r²SCAN gives the (311) surface of Sc11Ru4 (Fm-3m) a surface formation energy of 1.6 J m-2.
Experimentally, KCoO2 (tetragonal, P4/nmm) has a density of 3.65 g/cm³ (powder, directly measured, not X-ray density). r2SCAN+U predicts that KCoO2 (potassium cobalt oxide) (P63/mmc) has a density ρ of 4.91 g/cm³ and a formation energy with respect to competing phases of 73 meV per atom.
r²SCAN predicts that the Ca-Zr-Rh compound CaZr2Rh3 (P4/mmm) has a V/N of 19 A^3/atom.
r2SCAN, with a whole hole predicts that sinoite (Si2ON2) (element: O, hole: whole) has a position of the first maximum in the first derivative of the full-core-hole O K-edge XAS spectrum of 536.0 eV, a position of the first O K-edge XANES peak (full core hole) of 536.5 eV, an O K-edge XANES first-peak cross section (full core hole) of 1.668 Mb and a position of the oxygen K-edge absorption maximum in the full core-hole (FCH) approximation of 536.5 eV.